Simulation summary

DFT-r2SCAN run on tetragonal PbCs₂Cl₃I [I4mm] finished: wavenumber of the lowest-lying optical phonon at the Brillouin zone centre (negative if imaginary) = 10.83 1/cm, mean clamped-ion dielectric constant = 3.129, n∞ (orientational average) = 1.769
DFT-PBEsol run on cubic perovskite CaSnO3 [Pm-3m] finished: wavenumber of the lowest-lying optical phonon at the Brillouin zone centre (negative if imaginary) = -140.7 1/cm, mean clamped-ion dielectric constant = 4.179, n∞ (orientational average) = 2.044, optical birefringence (extraordinary minus ordinary) = 0.000
DFT-HSE06 run on cubic CdO [Fm3̄m], -1.2% isotropic strain within the (001) plane finished: wavenumber of the lowest-lying optical phonon at the Brillouin zone centre (negative if imaginary) = 207.9 1/cm
DFT-r2SCAN run on tetragonal SnAg₂MgTe₄ [I4̄], uniaxially strained by +1.2% along [100] finished: wavenumber of the lowest-lying optical phonon at the Brillouin zone centre (negative if imaginary) = 27.89 1/cm
DFT-PBEsol run on tetragonal Bi₂Cu₂Ba [P4/nmm] finished: wavenumber of the lowest-lying optical phonon at the Brillouin zone centre (negative if imaginary) = -26.10 1/cm
DFT-PBEsol run on TaTiSiC3 [P3m1] finished: wavenumber of the lowest-lying optical phonon at the Brillouin zone centre (negative if imaginary) = 92.10 1/cm
DFT-HSE06 run on Ta2NbAsP2 [Amm2], -1% uniaxial strain along [001] finished: wavenumber of the lowest-lying optical phonon at the Brillouin zone centre (negative if imaginary) = 139.8 1/cm
rVV10 run on L12 Ir₃V finished: wavenumber of the lowest-lying optical phonon at the Brillouin zone centre (negative if imaginary) = 116.5 1/cm
DFT-HSE06 run on L12 SnPt₃, -1% isotropic strain within the (001) plane finished: wavenumber of the lowest-lying optical phonon at the Brillouin zone centre (negative if imaginary) = 94.01 1/cm
DFT-PBEsol run on rhombohedral MgPb₄S₅ [R3̄m], at p = 2 GPa finished: wavenumber of the lowest-lying optical phonon at the Brillouin zone centre (negative if imaginary) = 37.77 1/cm
DFT-PBEsol run on Zr2Ti2AsSb [I4mm] finished: wavenumber of the lowest-lying optical phonon at the Brillouin zone centre (negative if imaginary) = 100.9 1/cm
DFT-PBEsol run on tetragonal InRh₂Mg [P4/mmm] finished: wavenumber of the lowest-lying optical phonon at the Brillouin zone centre (negative if imaginary) = 95.25 1/cm, phonon-limited basal-plane resistivity at 300 K = 4.275 μΩ cm, phonon contribution to the c-axis resistivity at 300 K = 4.293 μΩ cm, electron-phonon coupling strength λ = 0.104, electron mean free path at 300 K = 31.50 nm